Computed values

| crystal | space group | system | functional | remark | result |
|---|---|---|---|---|---|
| monoclinic Ti-Ir-Zn compound Ti5Ir6Zn | C2/m | neutral Zn on the Ti site (site 3 of 3), 24-atom host supercell | PBEsol | - | near-Fermi-level density of states (DOS, window half-width ≈ 0.4 eV) 0.533 states/eV per atom |
| In4GaP4As | Imm2 | (010) surface, 8.2 Å film | AM05 | - | electron affinity χ 3.82 eV |
| cubic titanium zinc nitride (Ti3Zn3N) | Fd-3m | Co dopant on a Zn site (6-fold site), 1/12 substitution | r2SCAN+rVV10 | - | near-Fermi-level density of states (DOS, window half-width ≈ 0.4 eV) 0.685 states/eV per atom |
| tetragonal Mg-Ti-Pd compound MgTi2Pd9 | P4/mmm | neutral Pd vacancy (site 3 of 4), 48-atom supercell, referenced to the pure elements | rMS-RPBEl | doubtful: it includes the strain energy of another functional's geometry | defect formation enthalpy ΔHf 2.06 eV |